DFT results

Crystal  Symmetry  Theory  Result
monoclinic MgNi3As2  C2/m, monoclinic  r2SCAN  mean Bader charge (Mg) 1.65 e; mean Bader charge (Ni) -0.12 e; mean Bader charge (As) -0.65 e
orthorhombic Y3Co3Zn  Cmcm, orthorhombic  r2SCAN  mean Bader charge (Y) 1.45 e; mean Bader charge (Co) -1.25 e; mean Bader charge (Zn) -0.62 e
orthorhombic In5As3S3  Pmm2, orthorhombic  r2SCAN+rVV10  mean Bader charge (In) 1.04 e; mean Bader charge (As) -0.84 e; mean Bader charge (S) -0.89 e
rhombohedral SmCuO2  R-3m, rhombohedral  r2SCAN  mean Bader charge (Sm) 2.19 e; mean Bader charge (Cu) 0.53 e; mean Bader charge (O) -1.36 e